## gas-phase dissociative electron attachment e⁻ + CrO2H(NMe2) → Cr(O)H(NMe2)⁻ + O
B2GP-PLYP-D3(BJ)//ωB97X-D3(BJ) results
remark: not checked against measurements; the double hybrid and the other functionals disagree
thermochemical threshold energy at 0 K: 5.60 eV

## dissociative electron attachment to gas-phase Cr(CO)4(PF3) forming PF3⁻ and Cr(CO)4
ωB97M-V//ωB97X-D3(BJ) results
remark: not checked against measurements
thermochemical threshold energy at 0 K: 1.85 eV

## dissociative electron attachment to gas-phase SnCl3(OSiH3) forming SiH3O⁻ and SnCl3
CCSD(T)//ωB97X-D3(BJ) results
remark: not checked against measurements
thermochemical threshold energy at 0 K: 0.72 eV

## gas-phase dissociative electron attachment e⁻ + ScH(tBu)2 → ScH(tBu)⁻ + tBu
B2GP-PLYP-D3(BJ)//ωB97X-D3(BJ) results
remark: not checked against measurements
thermochemical threshold energy at 0 K: 2.10 eV

## gas-phase dissociative electron attachment e⁻ + NbCl4(OiPr) → NbCl4⁻ + OiPr
B2GP-PLYP-D3(BJ)//ωB97X-D3(BJ) results
remark: not checked against measurements
thermochemical threshold energy at 0 K: 1.16 eV

## F⁻ formation from gaseous C2F5CH2OH by electron-induced ion-pair dissociation, leaving a rearranged CF3CFCH2OH⁺ fragment, parent molecule: 2,2,3,3,3-pentafluoro-1-propanol
CCSD(T)//ωB97X-D3(BJ) results
remark: not checked against measurements
thermochemical threshold energy at 0 K: 10.02 eV

## Pt(CO)3⁺ + pyridine + 2 e⁻ channel of gas-phase electron-impact ionization of Pt(CO)3(py), py: pyridine
B2GP-PLYP-D3(BJ)//ωB97X-D3(BJ) results
remark: not checked against measurements
thermochemical threshold energy at 0 K: 9.12 eV

## gas-phase dissociative electron attachment e⁻ + Hf(NMe2)3(SMe) → Hf(NMe2)2(SMe) + NMe2⁻
r²SCAN-D4//ωB97X-D3(BJ) results
remark: not checked against measurements
thermochemical threshold energy at 0 K: 3.54 eV

## gas-phase dissociative electron attachment e⁻ + TiH(iPr)3 → TiH(iPr)2⁻ (rearranged) + iPr
r²SCAN-D4//ωB97X-D3(BJ) results
remark: not checked against measurements
thermochemical threshold energy at 0 K: 1.81 eV

## gas-phase electron-impact dissociative ionization MgH(NiPr2) + e⁻ → H⁺ + Mg(NiPr2) + 2e⁻
PBE0-D3(BJ)//ωB97X-D3(BJ) results
remark: not checked against measurements
thermochemical threshold energy at 0 K: 16.48 eV

## the gas-phase dissociative electron attachment e⁻ + LaEt2(NH2) → LaEt(NH2) + C2H5⁻
PBE0-D3(BJ)//ωB97X-D3(BJ) results
remark: not checked against measurements
thermochemical threshold energy at 0 K: 2.86 eV

## gas-phase ion-pair formation e⁻ + MoCl5(OSiMe3) → MoCl5⁻ + OSiMe3⁺ (rearranged) + e⁻
B2GP-PLYP-D3(BJ)//ωB97X-D3(BJ) results
remark: not checked against measurements
thermochemical threshold energy at 0 K: 4.95 eV

## gas-phase dissociative electron attachment e⁻ + GaMe2(SiMe3) → GaMe(SiMe3) + CH3⁻
CCSD(T)//ωB97X-D3(BJ) results
remark: not checked against measurements
thermochemical threshold energy at 0 K: 3.09 eV

## gas-phase dissociative electron attachment e⁻ + Hf(MeCp)Me → HfMe + MeCp⁻
CCSD(T)//ωB97X-D3(BJ) results
remark: not checked against measurements
thermochemical threshold energy at 0 K: 2.64 eV

## the gas-phase dissociative ionization e⁻ + BBr3(PMe3) → BBr3 + PMe3⁺ + 2 e⁻
CCSD(T)//ωB97X-D3(BJ) results
remark: not checked against measurements
thermochemical threshold energy at 0 K: 9.40 eV

## the gas-phase dissociative ionization e⁻ + SeMePh → SeMe⁺ + Ph + 2 e⁻
ωB97M-V//ωB97X-D3(BJ) results
remark: not checked against measurements
thermochemical threshold energy at 0 K: 11.96 eV

## gas-phase ion-pair formation e⁻ + CoCp(NCMe) → Co(NCMe)⁺ + Cp⁻ + e⁻, NCMe: acetonitrile
B2GP-PLYP-D3(BJ)//ωB97X-D3(BJ) results
remark: not checked against measurements; a ground state's spin is unsure; spin-contaminated
thermochemical threshold energy at 0 K: 6.89 eV

## gas-phase dissociative electron attachment e⁻ + CuH(vtms) → Cu(vtms)⁻ (as loosely held pieces) + H, vtms: vinyltrimethylsilane
CCSD(T)//ωB97X-D3(BJ) results
remark: not checked against measurements
thermochemical threshold energy at 0 K: 2.58 eV

## gas-phase dissociative electron attachment e⁻ + ScH(iPr)2 → ScH(iPr)⁻ + iPr
B2GP-PLYP-D3(BJ)//ωB97X-D3(BJ) results
remark: not checked against measurements
thermochemical threshold energy at 0 K: 2.17 eV

## the gas-phase ion-pair formation e⁻ + SnCl2(NMe2)2 → SnCl2(NMe2)⁻ + NMe2⁺ (rearranged) + e⁻
ωB97M-V//ωB97X-D3(BJ) results
remark: not checked against measurements
thermochemical threshold energy at 0 K: 4.77 eV

## gas-phase dissociative ionization e⁻ + Nb(O)H(OiPr)2 → NbH(OiPr)2 + O⁺ + 2 e⁻
ωB97M-V//ωB97X-D3(BJ) results
remark: not checked against measurements
thermochemical threshold energy at 0 K: 21.30 eV

## the gas-phase dissociative ionization e⁻ + PtCl2(tmeda) → PtCl2 + tmeda⁺ + 2 e⁻, tmeda: tetramethylethylenediamine
B2GP-PLYP-D3(BJ)//ωB97X-D3(BJ) results
remark: not checked against measurements
thermochemical threshold energy at 0 K: 10.65 eV

## gas-phase dissociative electron attachment e⁻ + VO(OEt)3 → V(OEt)3 + O⁻
ωB97M-V//ωB97X-D3(BJ) results
remark: not checked against measurements
thermochemical threshold energy at 0 K: 4.34 eV

## the gas-phase dissociative ionization e⁻ + AsMe2(OtBu) → AsMe2 + OtBu⁺ (rearranged) + 2 e⁻
CCSD(T)//ωB97X-D3(BJ) results
remark: not checked against measurements
thermochemical threshold energy at 0 K: 9.16 eV